Computed values

compound, symmetry, theory, result, experiment
orthorhombic Cs2TeO4, Pnma, r²SCAN, calculated density 4.54 g/cm3; energy above the lowest-energy combination of other phases -114 meV atom⁻¹; cohesive energy Ec 3.67 eV per atom, -
triclinic RaSiO3, P-1, r²SCAN, calculated density 5.80 g/cm3; energy above the lowest-energy combination of other phases 31 meV atom⁻¹; cohesive energy Ec 6.07 eV per atom, -
Ni7AlAs2, I4/mmm, r²SCAN, calculated density 7.95 g/cm3; energy above the lowest-energy combination of other phases 24 meV atom⁻¹; cohesive energy Ec 4.50 eV per atom; DOS at the Fermi level 0.34 per eV per atom, -
tetragonal GaAgTe2, I-42d, r²SCAN, calculated density 5.85 g/cm3; energy above the lowest-energy combination of other phases -40 meV atom⁻¹; cohesive energy Ec 2.90 eV per atom, "density 6.05 g/cm³ (chalcopyrite, X-ray), cohesive energy 2.81 eV per atom (mass spectrometry)"